Computed values

RuCo3CuAl3 (space group #99) by SCAN+rVV10 => N(E) within ~0.4 eV of E_F 0.547 states/eV per atom, spin polarization near the Fermi level -35.95 %, maximum site-projected spin moment 1.917 μB
Zr2V3Ru (space group #194), Ti dopant on a Zr site, site fraction 1/12 by DFT-PBEsol => N(E) within ~0.4 eV of E_F 1.035 states/eV per atom
TaWMo5 (space group #107), neutral Mo vacancy (site 5 of 5), 35-site supercell by DFT-HSE06 => N(E) within ~0.4 eV of E_F 0.434 states/eV per atom
Hf4Ir3Cu (space group #139), Zr dopant on a Hf site, x_Zr = 12.5% by DFT-PBEsol => N(E) within ~0.4 eV of E_F 0.610 states/eV per atom
rhombohedral LaCuO3, Ga dopant on a Cu site, site fraction 1/8 by r2SCAN+SOC => N(E) within ~0.4 eV of E_F 0.259 states/eV per atom
L21 Co2FeAl, Ru dopant on a Co site, x_Ru = 6.25% by DFT-PBEsol => N(E) within ~0.4 eV of E_F 0.466 states/eV per atom, spin polarization near the Fermi level -5.02 %, total spin moment m_s of the cell 38.52 μB, maximum site-projected spin moment 2.757 μB
Sr2IrPdO6 (space group #2), neutral Sr vacancy, 30-site supercell by DFT-HSE06 => N(E) within ~0.4 eV of E_F 0.091 states/eV per atom, spin polarization near the Fermi level 71.16 %, total spin moment m_s of the cell 7 μB, maximum site-projected spin moment 1.203 μB
Fe3O4 (space group #227), Mo dopant on a Fe site (4-fold site), site fraction 1/12 by DFT-HSE06 => N(E) within ~0.4 eV of E_F 0.146 states/eV per atom, spin polarization near the Fermi level -100 %, total spin moment m_s of the cell 48 μB, maximum site-projected spin moment 3.980 μB